hexagonal Nd(0001)/orthorhombic NaAlF4(010) by r²SCAN+rVV10 => minimum distance across the interface d_min 2.64 Å, interfacial dipole 2.21 eV
orthorhombic YSi(111)/hexagonal BN(0001), lattice match 2 by r²SCAN+rVV10 => minimum distance across the interface d_min 3.31 Å, interfacial dipole 0.696 eV
cubic HfRu(110)/tetragonal BaSrTi2O6(100) [perovskite (110)] by r²SCAN+rVV10 => minimum distance across the interface d_min 1.98 Å, interfacial dipole 0.652 eV
orthorhombic Bi2TeO6(010)/pyrochlore Ca2Ta2O7(100) by r²SCAN+rVV10 => minimum distance across the interface d_min 1.99 Å, interfacial dipole -0.435 eV
P4/mmm CoPt(100) on F-43m AlAs(110), fit 2 by r²SCAN+rVV10 => minimum distance across the interface d_min 2.39 Å, interfacial dipole 0.0659 eV
cubic C(111)/cubic Si(111) by r²SCAN+rVV10 => minimum distance across the interface d_min 1.95 Å
Pm-3n Cr3Si(100) on P-4m2 AlInAs2(100) [zincblende (110)] by r²SCAN+rVV10 => minimum distance across the interface d_min 2.38 Å, interfacial dipole -0.569 eV
rhombohedral PdCoO2(01-15)/cubic Mg2Sn(111) by r²SCAN+rVV10 => minimum distance across the interface d_min 1.99 Å, interfacial dipole 0.921 eV
orthorhombic Zr2Se(100)/monoclinic ZrSe3(001) by r²SCAN+rVV10 => minimum distance across the interface d_min 2.60 Å, interfacial dipole -0.953 eV
bcc W(110)/orthorhombic BaCu2Se2(001) by r²SCAN+rVV10 => minimum distance across the interface d_min 2.54 Å, interfacial dipole 0.00809 eV
cubic LaZn(110)/cubic AlP(110) by r²SCAN+rVV10 => minimum distance across the interface d_min 2.63 Å, interfacial dipole -1.27 eV
cubic TiN(100)/chalcopyrite MgGeP2(101) by r²SCAN+rVV10 => minimum distance across the interface d_min 2.20 Å, interfacial dipole -1.36 eV
bcc Na(110)/orthorhombic Fe3Al2Si4(010) by r²SCAN+rVV10 => minimum distance across the interface d_min 2.83 Å
TiSi2(010) (Cmcm)/tetragonal BAsO4(100), lattice match 2 by r²SCAN+rVV10 => minimum distance across the interface d_min 1.81 Å, interfacial dipole -3.07 eV
bcc Na(100)/hexagonal Na3P(0001) by r²SCAN+rVV10 => minimum distance across the interface d_min 2.93 Å, interfacial dipole 1.00 eV
WC-type MoP(10-10)/orthorhombic Ag3PS4(010) by r²SCAN+rVV10 => minimum distance across the interface d_min 2.28 Å, interfacial dipole 0.499 eV
fcc Ag(111)/half-Heusler HoNiSb(110), lattice match 2 by r²SCAN+rVV10 => minimum distance across the interface d_min 2.64 Å, interfacial dipole 0.768 eV
L21 Co2FeAl(100)/cubic ZnGa2O4(100) by r²SCAN+rVV10 => minimum distance across the interface d_min 1.75 Å, interfacial dipole -1.93 eV
Fm-3m Al(110) on P3121 BaZnO2(01-12) by r²SCAN+rVV10 => minimum distance across the interface d_min 1.71 Å, interfacial dipole 0.597 eV
orthorhombic Pt2Ge3(100)/hexagonal LiO(0001) by r²SCAN+rVV10 => minimum distance across the interface d_min 2.33 Å, interfacial dipole 1.78 eV
Pnma Cr3C(010) on P21/c La2SiO5(010) by r²SCAN+rVV10 => minimum distance across the interface d_min 1.84 Å, interfacial dipole 1.79 eV
Cmcm ScGe(001) on Pmc21 AlGaN2(010) [wurtzite (10-10)] by r²SCAN+rVV10 => minimum distance across the interface d_min 2.10 Å, interfacial dipole -0.397 eV
P4/mmm MnGa(001) on Pnma LaScO3(001), fit 2 by r²SCAN+rVV10 => minimum distance across the interface d_min 1.93 Å
orthorhombic CaTi2O4(001)/cubic LiBr(110) by r²SCAN+rVV10 => minimum distance across the interface d_min 1.82 Å, interfacial dipole -0.0942 eV
Pnma Fe3C(010) on P42/mnm GeO2(101) by r²SCAN+rVV10 => minimum distance across the interface d_min 1.87 Å, interfacial dipole -0.967 eV
cubic YSb(100)/zircon-type GdVO4(110) by r²SCAN+rVV10 => minimum distance across the interface d_min 2.21 Å, interfacial dipole -0.632 eV
B2 TiRe(100)/defect chalcopyrite ZnIn2Te4(100) by r²SCAN+rVV10 => minimum distance across the interface d_min 2.69 Å, interfacial dipole -0.715 eV
tetragonal CrO2(110)/cubic Si(100) by r²SCAN+rVV10 => minimum distance across the interface d_min 1.63 Å, interfacial dipole 0.992 eV
A15 Nb3Au(111)/rhombohedral NiBr2(0001) by r²SCAN+rVV10 => minimum distance across the interface d_min 2.70 Å, interfacial dipole -0.959 eV
hexagonal Tm(0001)/orthorhombic Ca3SiO(110) by r²SCAN+rVV10 => minimum distance across the interface d_min 2.87 Å, interfacial dipole 0.371 eV
hexagonal LaZn5(10-10)/monoclinic La2Si2O7(001) by r²SCAN+rVV10 => minimum distance across the interface d_min 2.06 Å, interfacial dipole 1.61 eV
fcc Ag(110)/trigonal CaZn2As2(0001) by r²SCAN+rVV10 => minimum distance across the interface d_min 2.51 Å, interfacial dipole 0.119 eV